We ran r2SCAN on a gadolinium-on-aluminum substitution in luzonite Ga₀.₇₅Al₀.₂₅As (space group P-43m, No. 215) (alloy with an ordered atomic arrangement) and found that its gadolinium Bader net charge at a total defect charge of 0 is 1.66 e.